DFT results

zero-bias junction of w-Al0.75Y0.25N(0001) with Si-terminated CoSi2(111) on both sides, 8 cation planes thick, ordered alloy with zigzag chains of the rarer cation, fluorite-type CoSi2 strained to fit the film, abrupt single-domain model by LDA on r2SCAN+rVV10 geometries (remark: the same calculation in HSE06 missed its lab check; an electrode reconstructed) -> n-type Schottky barrier with polarisation pointing away from the interface 0.68 eV, electron barrier height for polarization directed toward the interface 1.18 eV, hole barrier Φh at the interface with negative bound polarization charge 2.11 eV, hole Schottky barrier height with polarization pointing toward the interface 1.62 eV
a shorted capacitor of monoclinic (P21/c) Hf0.5Zr0.5O2 (001) between Si-ended CoSi2(001) electrodes, 8 cation planes thick, ordered alloy, clamped to the polar phase's lattice, twofold axis a along the polar phase's long axis, fluorite-type CoSi2 strained to fit the film, abrupt single-domain model by PBEsol on r2SCAN+rVV10 geometries (remark: the same calculation in HSE06 missed its lab check; the electrode is strained by up to 5.1%) -> conduction band offset from the electrode Fermi level, mean of both interfaces 0.56 eV, hole barrier height averaged over both interfaces 3.24 eV
a shorted capacitor of wurtzite Al0.67Sc0.33N (0001) between Al(111) electrodes, 12 cation planes thick, ordered alloy with zigzag chains of the rarer cation, fcc Al strained to fit the film, abrupt single-domain model by PBEsol on r2SCAN+rVV10 geometries (remark: the same calculation in HSE06 missed its lab check; an electrode reconstructed) -> n-type Schottky barrier with polarisation pointing away from the interface 0.69 eV, electron barrier height for polarization directed toward the interface 0.86 eV, hole barrier Φh at the interface with negative bound polarization charge 2.15 eV, hole Schottky barrier height with polarization pointing toward the interface 1.98 eV
short-circuited Ru(0001)/Hf0.5Zr0.5O2(111)/Ru(0001) capacitor with a polar Pca2_1 film, 6 cation planes thick, ordered alloy, at +2% biaxial strain, hcp Ru strained to fit the film, abrupt single-domain model, polarization counted from cubic fluorite by PBEsol with a finer k-mesh on r2SCAN+rVV10 geometries (remark: the same calculation in HSE06 missed its lab check) -> n-type Schottky barrier with polarisation pointing away from the interface 1.58 eV, electron barrier height for polarization directed toward the interface 1.75 eV, hole barrier Φh at the interface with negative bound polarization charge 2.37 eV, hole Schottky barrier height with polarization pointing toward the interface 2.21 eV
short-circuited TiN(111)/Hf0.5Zr0.5O2(001)/TiN(111) capacitor with a polar Pca2_1 film and Ti-terminated electrodes, 8 cation planes thick, ordered alloy, rock-salt TiN strained to fit the film, abrupt single-domain model, polarization counted from cubic fluorite, with 1 O removed for each outermost cation at its top interface, polarized away from the top interface by r2SCAN+rVV10 (remark: the same calculation in HSE06 missed its lab check; the film became distorted at an interface) -> n-type Schottky barrier with polarisation pointing away from the interface 1.09 eV, electron barrier height for polarization directed toward the interface 0.52 eV, hole barrier Φh at the interface with negative bound polarization charge 3.48 eV, hole Schottky barrier height with polarization pointing toward the interface 4.06 eV
Pt(001)/P4mm-BaTiO3(001)/Pt(001) junction in short circuit, 9 cation planes thick, ending in TiO2, fcc Pt strained to fit the film, abrupt single-domain model, polarity named as it started by spin-polarized r2SCAN+rVV10 on geometries relaxed without spin (remark: the same calculation in HSE06 missed its lab check; the film is so thin that its interfaces distort its middle; the film lost most of its polarization as it relaxed; carriers spilled into the film in r2SCAN+rVV10, so barriers and fields reflect a pinned band edge, not the interface) -> n-type Schottky barrier with polarisation pointing away from the interface 0.00 eV, electron barrier height for polarization directed toward the interface -0.06 eV, hole barrier Φh at the interface with negative bound polarization charge 2.18 eV, hole Schottky barrier height with polarization pointing toward the interface 2.23 eV
short-circuited Pd(111)/HfO2(001)/Pd(111) capacitor with a polar Pca2_1 film, MFM stack with abrupt interfaces, single-domain FE of 8 cation layers, FCC palladium strained to the FE lattice, P counted from nonpolar cubic fluorite by LDA on r2SCAN+rVV10 geometries (remark: the same calculation in HSE06 missed its lab check; the electrode is strained by up to 5.3%; an electrode reconstructed) -> n-type Schottky barrier with polarisation pointing away from the interface 2.43 eV, electron barrier height for polarization directed toward the interface 2.80 eV, hole barrier Φh at the interface with negative bound polarization charge 1.90 eV, hole Schottky barrier height with polarization pointing toward the interface 1.54 eV
polar Pca2_1 HfO2(001) slab between two CoAl(110) electrodes held at the same potential, 8 cation layers thick, CsCl-type CoAl strained to match the film, abrupt interfaces, single domain, polarization referenced to cubic fluorite by r2SCAN+rVV10 (remark: the same calculation in HSE06 missed its lab check; the electrode is strained by up to 7.3%) -> n-type Schottky barrier with polarisation pointing away from the interface 1.73 eV, electron barrier height for polarization directed toward the interface 2.67 eV, hole barrier Φh at the interface with negative bound polarization charge 3.31 eV, hole Schottky barrier height with polarization pointing toward the interface 2.37 eV
MFM capacitor at 0 V (ferroelectric: Pca21 Hf0.5Zr0.5O2 (001), both electrodes: Ta (001)), 8 cation layers thick, ordered alloy, bcc Ta strained to match the film, abrupt interfaces, single domain, polarization referenced to cubic fluorite by RPBE on r2SCAN+rVV10 geometries (remark: the same calculation in HSE06 missed its lab check) -> n-type Schottky barrier with polarisation pointing away from the interface 1.19 eV, electron barrier height for polarization directed toward the interface 0.89 eV, hole barrier Φh at the interface with negative bound polarization charge 2.95 eV, hole Schottky barrier height with polarization pointing toward the interface 3.25 eV
Al(001)/P4mm-KNbO3(001)/Al(001) junction in short circuit, 16 cation planes thick, ending in NbO2 below and KO above, fcc Al strained to fit the film, abrupt single-domain model, polarized away from the top interface by PBEsol with a finer k-mesh on r2SCAN+rVV10 geometries (remark: the same calculation in HSE06 missed its lab check; an electrode reconstructed; sensitive to the k-mesh; carriers spilled into the film in r2SCAN+rVV10, so barriers and fields reflect a pinned band edge, not the interface) -> n-type Schottky barrier with polarisation pointing away from the interface 0.02 eV, electron barrier height for polarization directed toward the interface -0.38 eV, hole barrier Φh at the interface with negative bound polarization charge 1.52 eV, hole Schottky barrier height with polarization pointing toward the interface 1.93 eV
Pt(001)/P4mm-PbTiO3(001)/Pt(001) junction in short circuit, 9 cation planes thick, ending in TiO2, fcc Pt strained to fit the film, abrupt single-domain model by r2SCAN+rVV10 (remark: the same calculation in HSE06 missed its lab check; the film is so thin that its interfaces distort its middle; a band edge is near the Fermi level in r2SCAN+rVV10, so carriers may spill into the film) -> n-type Schottky barrier with polarisation pointing away from the interface 0.74 eV, electron barrier height for polarization directed toward the interface 0.12 eV, hole barrier Φh at the interface with negative bound polarization charge 1.26 eV, hole Schottky barrier height with polarization pointing toward the interface 1.88 eV
a shorted capacitor of tetragonal (P4mm) BaTiO3 (001) between Ag(001) electrodes, 17 cation planes thick, ending in BaO, fcc Ag strained to fit the film, abrupt single-domain model by r2SCAN+rVV10 (remark: the same calculation in HSE06 missed its lab check; sensitive to the k-mesh) -> n-type Schottky barrier with polarisation pointing away from the interface 1.25 eV, electron barrier height for polarization directed toward the interface 0.49 eV, hole barrier Φh at the interface with negative bound polarization charge 0.96 eV, hole Schottky barrier height with polarization pointing toward the interface 1.72 eV
(001)-oriented SrRuO3/P4mm-PbTiO3/SrRuO3 heterostructure with SrO-terminated electrodes under short-circuit boundary conditions, 17 cation planes thick, ending in TiO2, cubic perovskite SrRuO3 strained to fit the film, abrupt single-domain model, with Zr in place of all the outermost cations at its top interface, polarized toward the top interface by PBEsol on r2SCAN+rVV10 geometries (remark: the same calculation in HSE06 missed its lab check; sensitive to spin; a band edge is near the Fermi level in r2SCAN+rVV10, so carriers may spill into the film) -> n-type Schottky barrier with polarisation pointing away from the interface 1.39 eV, electron barrier height for polarization directed toward the interface 0.00 eV, hole barrier Φh at the interface with negative bound polarization charge 0.24 eV, hole Schottky barrier height with polarization pointing toward the interface 1.62 eV
short-circuited WN(0001)/Hf0.5Zr0.5O2(111)/WN(0001) capacitor with a polar Pca2_1 film and W-terminated electrodes, 6-cation-layer film, cation-ordered, WN electrodes (NiAs structure) strained to the film's lattice, monodomain, sharp interfaces, polarization referenced to the cubic fluorite phase by RPBE on r2SCAN+rVV10 geometries (remark: the same calculation in HSE06 missed its lab check) -> n-type Schottky barrier with polarisation pointing away from the interface 1.20 eV, electron barrier height for polarization directed toward the interface 1.78 eV, hole barrier Φh at the interface with negative bound polarization charge 2.91 eV, hole Schottky barrier height with polarization pointing toward the interface 2.33 eV
short-circuited TaC(111)/HfO2(001)/TaC(111) capacitor with a polar Pca2_1 film and C-terminated electrodes, 8 cation planes thick, rock-salt TaC strained to fit the film, single domain, polarization counted from cubic fluorite by RPBE on r2SCAN+rVV10 geometries (remark: the same calculation in HSE06 missed its lab check; an electrode reconstructed; an interface reacted) -> n-type Schottky barrier with polarisation pointing away from the interface 2.53 eV, electron barrier height for polarization directed toward the interface 2.97 eV, hole barrier Φh at the interface with negative bound polarization charge 2.16 eV, hole Schottky barrier height with polarization pointing toward the interface 1.73 eV
Rh(001)/P4mm-PbTiO3(001)/Rh(001) junction in short circuit, 17 cation planes thick, ending in PbO, fcc Rh strained to fit the film, abrupt single-domain model by PBEsol on r2SCAN+rVV10 geometries (remark: the same calculation in HSE06 missed its lab check) -> n-type Schottky barrier with polarisation pointing away from the interface 0.86 eV, electron barrier height for polarization directed toward the interface 0.64 eV, hole barrier Φh at the interface with negative bound polarization charge 0.85 eV, hole Schottky barrier height with polarization pointing toward the interface 1.06 eV
short-circuited WN(0001)/Al0.67Sc0.33N(0001)/WN(0001) capacitor with a wurtzite film and W-terminated electrodes, 8-cation-layer monodomain film, minority cations ordered in zigzag chains, sharp interfaces, NiAs-structure WN electrodes strained to the film lattice by r2SCAN+rVV10 (remark: the same calculation in HSE06 missed its lab check) -> n-type Schottky barrier with polarisation pointing away from the interface 0.60 eV, electron barrier height for polarization directed toward the interface 1.54 eV, hole barrier Φh at the interface with negative bound polarization charge 2.75 eV, hole Schottky barrier height with polarization pointing toward the interface 1.81 eV
Au(001)/P4mm-KNbO3(001)/Au(001) junction in short circuit, 17 cation planes thick, ending in KO, fcc Au strained to fit the film, abrupt single-domain model by PBEsol with a finer k-mesh on r2SCAN+rVV10 geometries (remark: the same calculation in HSE06 missed its lab check; a band edge is near the Fermi level in r2SCAN+rVV10, so carriers may spill into the film) -> n-type Schottky barrier with polarisation pointing away from the interface 1.42 eV, electron barrier height for polarization directed toward the interface 1.11 eV, hole barrier Φh at the interface with negative bound polarization charge 0.13 eV, hole Schottky barrier height with polarization pointing toward the interface 0.43 eV
short-circuited MoN(0001)/ZrO2(111)/MoN(0001) capacitor with a polar Pca2_1 film and N-terminated electrodes, 6 cation layers thick, NiAs-type MoN strained to match the film, abrupt interfaces, single domain, polarization referenced to cubic fluorite by HSE06 band edges on the r2SCAN+rVV10 line-up (remark: this method missed its lab check; an electrode reconstructed; the film became distorted at an interface) -> n-type Schottky barrier with polarisation pointing away from the interface 3.36 eV, electron barrier height for polarization directed toward the interface 3.05 eV, hole barrier Φh at the interface with negative bound polarization charge 2.19 eV, hole Schottky barrier height with polarization pointing toward the interface 2.50 eV
shorted MIM capacitor with a wurtzite AlN(0001) dielectric and Rh(110) electrodes, idealized single-domain stack with sharp interfaces, film of 8 cation planes, its in-plane lattice imposed on cubic close-packed Rh by spin-polarized r2SCAN+rVV10 on geometries relaxed without spin (remark: the same calculation in HSE06 missed its lab check) -> n-type Schottky barrier with polarisation pointing away from the interface 3.60 eV, electron barrier height for polarization directed toward the interface 2.52 eV, hole barrier Φh at the interface with negative bound polarization charge 1.30 eV, hole Schottky barrier height with polarization pointing toward the interface 2.37 eV
MFM capacitor at 0 V (ferroelectric: Pca21 ZrO2 (111), both electrodes: Mo (111)), monodomain film of 6 cation layers, body-centered cubic molybdenum strained to match it, abrupt interfaces, cubic fluorite as the nonpolar reference by TASK on r2SCAN+rVV10 geometries (remark: the same calculation in HSE06 missed its lab check; the electrode is strained by up to 6.8%) -> n-type Schottky barrier with polarisation pointing away from the interface 0.95 eV, electron barrier height for polarization directed toward the interface 1.36 eV, hole barrier Φh at the interface with negative bound polarization charge 4.16 eV, hole Schottky barrier height with polarization pointing toward the interface 3.75 eV
a shorted capacitor of polar (Pca21) Hf0.5Zr0.5O2 (001) between Cu(111) electrodes, 8 cation planes thick, ordered alloy, fcc Cu strained to fit the film, abrupt single-domain model, polarization counted from cubic fluorite by r2SCAN+rVV10 (remark: the same calculation in HSE06 missed its lab check) -> n-type Schottky barrier with polarisation pointing away from the interface 2.03 eV, electron barrier height for polarization directed toward the interface 2.50 eV, hole barrier Φh at the interface with negative bound polarization charge 2.59 eV, hole Schottky barrier height with polarization pointing toward the interface 2.13 eV
a shorted capacitor of tetragonal (P4mm) BaTiO3 (001) between Ir-ended IrAl(001) electrodes, 17 cation planes thick, ending in BaO, CsCl-type IrAl strained to fit the film, abrupt single-domain model by RPBE on r2SCAN+rVV10 geometries (remark: the same calculation in HSE06 missed its lab check; the electrode is strained by up to 6.2%; carriers spilled into the film in r2SCAN+rVV10, so barriers and fields reflect a pinned band edge, not the interface) -> n-type Schottky barrier with polarisation pointing away from the interface -0.31 eV, electron barrier height for polarization directed toward the interface 0.57 eV, hole barrier Φh at the interface with negative bound polarization charge 2.24 eV, hole Schottky barrier height with polarization pointing toward the interface 1.35 eV
a shorted capacitor of tetragonal (P4mm) PbTiO3 (001) between Ir-ended IrAl(001) electrodes, 16 cation planes thick, ending in TiO2 below and PbO above, CsCl-type IrAl strained to fit the film, abrupt single-domain model, polarized toward the top interface by spin-polarized r2SCAN+rVV10 on geometries relaxed without spin (remark: the same calculation in HSE06 missed its lab check; the electrode is strained by up to 8.3%) -> n-type Schottky barrier with polarisation pointing away from the interface 0.79 eV, electron barrier height for polarization directed toward the interface 0.75 eV, hole barrier Φh at the interface with negative bound polarization charge 1.25 eV, hole Schottky barrier height with polarization pointing toward the interface 1.29 eV